Simulation summary

Calculations on the etch step (*O)SiF3 + Cl(g) → *O• + SiClF3(g) (Cl• breaking the last Si-O back bond, from the Si side; once the site has reacted with 1 HF) on α-quartz SiO2(0001) surface with a coverage of 9.7 F per nm² (1.44 nm² cell) with rev-vdW-DF2//r²SCAN+rVV10 (remark: r2SCAN+rVV10 missed its lab check on barriers; semilocal DFT tends to lower or remove radicals' barriers; without the halogen atom's spin-orbit coupling) yield a relative energy of the transition state, with the separated reactants as zero of 0.98 eV.
With rev-vdW-DF2 on r²SCAN+rVV10 geometries, we obtain for the reaction Ge-Ge + HCl → Ge-Cl + H-Ge of one molecule with one Ge-Ge bond in GeSe (amorphous) (at one 2.58 Å bond picked for a low transition state, with the attacked Ge bonded to 3 Se and 1 Ge, and the leaving Ge to 1 Se and 2 Ge at angles of 93° and 97° to the bond) (remark: barely checked against measurements; a learned potential made the glass; probably about 0.2 eV too low, to judge by coupled cluster on molecules; the attacked bond doesn't fully break) a reaction barrier measured from the free molecule and the empty glass of 0.87 eV and an energy barrier relative to the most stable pre-reaction complex at the bond of 0.65 eV.
With RPBE//r²SCAN+rVV10, we obtain for the etch step (*N)2(*NH)Si(CF3) + HF(g) + H2O(g) → (*N)2SiF(CF3) + *NH2 + H2O(g) (HF breaking the Si-N back bond (to *NH), with H2O as the proton's relay) on (0001) face of beta-Si3N4 carrying 6.0 NH2 and 6.0 NH groups per square nanometer (1.50 nm² cell) (remark: r2SCAN+rVV10 missed its lab check on barriers; a lower path may exist; the path runs on past a lower adduct) a transition-state energy minus the sum of the isolated reactant energies of 1.72 eV and a reverse barrier from an intermediate of 1.24 eV.